First-principles data

Compound & Symmetry & Case & Functional & Remark & Result \\
\hline
CrSi2 & P6422 & neutral Si-on-Cr antisite, 27-atom cell & PBEsol & - & calculated HOMO-LUMO gap 0.000 eV \\
GeSi & Cm & neutral hydrogen interstitial, Ge-rich limit, 32-atom supercell & r2SCAN & - & formation enthalpy 1.72 eV \\
NbSbSe$_4$ & - & lead incorporated on the antimony sublattice in a sheet, in-plane strain ε$_{xx}$ = ε$_{yy}$ = +3%, 25% Pb & PBE & - & out-of-plane distance between the outermost atoms 3.335 angstrom; average distance from the dopant site to its 6 nearest neighbors 3.022 angstrom; relative change in area per atom 0.000 % \\
MgO$_2$Zn & P$\bar{6}$m2 & (11$\bar{2}$0) surface plane, 3.5 Å thick & PBE & - & E$_{surf}$ 0.99 J/m^2 \\
Nb2CS2 & R-3m & - & r2SCAN+D3(BJ) & - & electronic DOS in a window of about ±0.4 eV centered on the Fermi energy 0.285 states/eV per atom \\
InAlBAs3 & P3m1 & - & MACE-MPA-0 (machine-learned potential) & without LO-TO splitting & ω$_{max}$(Γ) 446 1/cm \\
N$_2$ThY & P4/mmm & - & PET-MAD-S 1.6 (machine-learned potential) & - & highest Γ-point phonon frequency of the simulation cell 318.9 1/cm; ThN–YN mixing energy (Fm$\bar{3}$m endmembers as reference) 50.35 meV atom⁻¹ \\
MoNbS$_2$Se$_2$ & P3m1 & neutral oxygen interstitial, -0.8% biaxial strain in the (0001) plane, 24-atom supercell & GFN1-xTB (tight binding) & - & electronic DOS in a window of about ±0.4 eV centered on the Fermi energy 0.382 states/eV per atom \\
Sr3GaP3 & Cmce & neutral Sr vacancy (8-fold site), 28-atom cell, from the pure elements & PBE & doubtful: it includes the strain energy of another functional's geometry & formation enthalpy 4.02 eV \\
Ge$_2$O$_6$Ti & C2 & (001) surface plane, 17.3 Å thick & HSE06 & - & CBM depth below vacuum 4.10 eV \\
LiSr2CoN2 & P42/mnm & neutral N vacancy, 24-atom cell & PBE & - & net spin magnetic moment per cell 7 μB; largest single-site spin moment (m$_{max}$) 1.544 μB \\
In2GaSe3 & Cm & sheet, 1 layer & PBE+D3(BJ) & - & nearest-neighbor distance averaged over all atoms 2.571 angstrom; out-of-plane distance between the outermost atoms 5.566 angstrom; a 3.942 angstrom; unit-cell edge length b 20.50 angstrom \\